First-principles data

When nickel at the coincidence-lattice interface of rhodium (111) with the titanium-terminated (111) face of TiN (one solute atom per 1.00 nm², with TiN strained -0.4% and -0.4% to fit a 16:13 surface-cell match at 13.9° rotation) is calculated with PBEsol (remark: the same calculation in r2SCAN missed its lab check; an idealized interface, with no sites tried inside the TiN; the conductor would break within itself first), the change in ideal work of separation per segregant atom, Rice-Wang thermodynamic model, segregant on the Rh fracture surface (negative if embrittling) is 0.15 eV.

When phenol adsorbed on amorphous SiO2 surface with an OH density of 4.1 nm⁻² (1.45 nm² surface unit cell) is calculated with ωB97M-V//r2SCAN+rVV10 (remark: not checked against measurements; one patch of a glass that a learned potential made; the reference surface relaxed to a lower form; the slab has a lower form), the energy change on adsorption of the intact molecule (negative if bound) is -1.16 eV.

We ran a collision-limit estimate on CCSD(T)//PBE0-D3(BJ) on the gas-phase reaction [SnBr2]2 → 2 SnBr2 (remark: not checked against measurements) and found that its common logarithm of an upper bound on the high-pressure-limit rate constant in s⁻¹ at 200 °C is 7.1, its common logarithm of an upper bound on the high-pressure-limit rate constant in s⁻¹ at 300 °C is 9.1 and its common logarithm of an upper bound on the high-pressure-limit rate constant in s⁻¹ at 400 °C is 10.6.

When a Hf atom (in C11H13Hf; bonded to 11 C, and to O of the surface) of reacted HfCp2Me2 (split into C11H13Hf (on O) and CH3 (on Ru)) on O(2×2)/Ru(0001) surface with hcp-site O at 1/4 ML coverage (areal coverage of 0.99 per square nanometer) is calculated with PBEsol ΔSCF on r2SCAN+rVV10 geometries (remark: its lab check passed, but had no case like this; its calibration, in a metal, may not carry over; other products may be lower; less sure for a transition metal in a compound), the Hf 4f7/2 binding energy (referenced to the Fermi level, calibrated to one measured line) is 15.40 eV.